Computed values

| crystal | space group | case | method | result |
|---|---|---|---|---|
| Mg6SiO8 | Fm-3m | point defect V_Mg×, 60-atom cell, from the pure elements | SevenNet-l3i5 (machine-learned potential) | energy of formation 7.18 eV |
| eta-Ti3N2 | R-3m | (11-20) surface, 7.5 Å film | PET-MAD-S 1.6 (machine-learned potential) | surface formation energy 2.91 J m-2 |
| Zr2AgAl2 | P4/mbm | neutral Ag-on-Zr antisite, 40-atom cell, from the pure elements | r2SCAN+rVV10 | energy of formation 1.85 eV |
| BaHfAs2 (barium hafnium arsenide) | R-3m | (11-20) surface, 8.0 Å film | r2SCAN meta-GGA | mean nearest-neighbor separation 2.768 angstrom; distance between the top and bottom atomic planes of the slab 6.675 angstrom; smallest interatomic separation 2.564 angstrom |